crystal & space group & case & functional & remark & result & expt. \\
\hline
Sc$_2$Cr$_3$O$_{12}$ & P-1 & - & r2SCAN+rVV10 & - & G-modulus 21 GPa; Young's modulus (Y) 52 GPa & - \\
MnSn & Pnma & - & DFT-r2SCAN & - & G-modulus 21 GPa; Young's modulus (Y) 56 GPa & - \\
schmitterite (UTeO5) & Pbcm & - & r2SCAN+D4 & - & G-modulus 29 GPa; Young's modulus (Y) 71 GPa & - \\
rock-salt ScBi & Fm-3m & - & r2SCAN+rVV10 & - & heat of formation -0.86 eV atom⁻¹ & - \\
NbPtAl & Cmcm & - & DFT-r2SCAN & - & ΔE for the lowest-energy site swap of two unlike atoms 0.30 eV & - \\
AgMgInSe$_3$ & Cm & - & r2SCAN+rVV10 & - & mass density 4.94 g cm⁻³; decomposition energy (negative if stable) 24 meV atom⁻¹; cohesive energy of the solid 3.41 eV atom⁻¹ & - \\
(111)-oriented Hf$_2$Sb surface & P4/nmm & - & DFT-PBEsol & - & work function φ 4.01 eV & - \\
KBa$_4$Sr$_3$Bi$_3$Te$_3$ & R3 & - & DFT-HSE06 & - & theoretical VBM–CBM gap 1.64 eV & - \\
Ni2Mo3O12 & Pbcn & - & r2SCAN+U & - & mean atomic volume 15.1 Å3/atom & - \\
Tl$_3$V$_5$O$_{14}$ & P31m & - & r2SCAN+U+rVV10 & - & bulk elastic modulus 51 GPa & - \\
RbHfTi2N4 & P21/m & - & DFT-r2SCAN & - & mass density 6.98 g cm⁻³; decomposition energy (negative if stable) 78 meV atom⁻¹; cohesive energy of the solid 5.96 eV atom⁻¹; electronic density of states at the Fermi level N(E$_F$) 0.27 per eV per atom & - \\
(01-11)-oriented Sr$_2$SnSe$_3$ surface & P-3m1 & - & DFT-r2SCAN & - & E$_{surf}$ 0.36 J/m2 & - \\
IrAl$_2$ & Fm-3m & - & DFT-r2SCAN & - & bulk elastic modulus 153 GPa & - \\
Rb$_3$ThSbO$_6$ & R-3c & - & DFT-r2SCAN & - & mean atomic volume 19.3 Å3/atom & - \\
(301)-oriented LuCoO$_3$ perovskite surface & Pnma & spin polarization neglected & DFT-r2SCAN & may be polar & E$_{surf}$ 2.02 J/m2 & - \\
hexagonal BaTiO$_3$ & - & - & DFT-r2SCAN & - & mass density 5.86 g cm⁻³; decomposition energy (negative if stable) 8 meV atom⁻¹; cohesive energy of the solid 6.45 eV atom⁻¹ & density 5.806 g/cm³ (hexagonal) \\
Hf2GeSeS4 & P3m1 & (01-18) surface & DFT-r2SCAN & may be polar & E$_{surf}$ 0.41 J/m2 & - \\
CsCu6P2 & I4/mmm & - & DFT-r2SCAN & - & heat of formation -0.16 eV atom⁻¹ & - \\
LiMgCuAl & I-4m2 & - & DFT-r2SCAN & - & bulk elastic modulus 71 GPa & - \\
IrSbS & Pmn2$_1$ & - & DD-RSH-CAM with spin-orbit coupling & - & theoretical VBM–CBM gap 1.03 eV & - \\
Ca$_7$In$_2$O$_{10}$ & P-1 & - & DFT-r2SCAN & - & mean atomic volume 13.9 Å3/atom & - \\
1T-NbS2 & P-3m1 & - & r2SCAN+D4 & - & mean atomic volume 19.7 Å3/atom & - \\
(010)-oriented Co$_3$Si surface & Cmcm & - & DFT-r2SCAN & - & E$_{surf}$ 2.21 J/m2 & - \\
Pt$_5$ZnSe & P4/mmm & - & DFT-r2SCAN & - & mass density 16.55 g cm⁻³; decomposition energy (negative if stable) 137 meV atom⁻¹; cohesive energy of the solid 4.83 eV atom⁻¹; electronic density of states at the Fermi level N(E$_F$) 0.38 per eV per atom & - \\